DFT results

Mg$_{2}$V$_{3}$O$_{8}$ (space group #186) | r2SCAN+U | depth of the other spin channel's band edge below the valence band maximum 1.66 eV | onset of opposite-spin states above the bottom of the conduction band 0.63 eV
ScMgAl (space group #194) | r²SCAN | ΔE$_{f}$ -0.28 eV atom⁻¹
NaNdCu2F8 (space group I422) | HSE06 (remark: 4f levels left out) | calculated energy band gap 5.58 eV
Na$_{3}$Cr(PO$_{4}$)$_{2}$ (space group #12) | r2SCAN + SOC | magneto-crystalline anisotropy energy density K$_{MCA}$ 0.026 MJ/m³ | E$_{MAE}$ 0.025 meV per magnetic atom
YInO3 (space group P63cm) | r2SCAN + SOC | spin splitting ΔE$_{VB}$ 1 meV | conduction band spin-splitting energy 0.00 meV
antiperovskite Co$_{3}$SnC (space group #221) | r2SCAN + SOC | μ₀M_spin 0.60 T
KThBr$_{5}$ (space group #63) | r2SCAN+rVV10 | E$_{hull}$ 61 meV atom⁻¹ | cohesive energy 4.03 eV atom⁻¹ | density ρ 4.49 g/cm^3 | energy of formation including the spin-orbit interaction -1.928 eV atom⁻¹
Cs$_{2}$MnGeCl$_{6}$ (space group #225) | HSE06 | largest absolute integrated magnetization in any Mn atomic sphere 4.47 μ_B
SrLaIn2 (space group P4/mmm) | r²SCAN | lightness in the CIE L*a*b* color space 84 | CIE a* -4 | CIE b* 5 | metric chroma C*$_{ab}$ 7
Sr$_{3}$Zn$_{4}$Ge$_{4}$ (space group #71) | r²SCAN | Re ε$_{r}$ at 633 nm wavelength 19 | imaginary dielectric function ε$_{2}$(633 nm) 25
CuNb3O8 (space group P21/c) | r²SCAN | K 138 GPa
HfVSe4 (space group C2/m) | r2SCAN+rVV10 | normalized volume derivative of the magnetic moment, (V/M)(dM/dV) 0.17 | K 29.8 GPa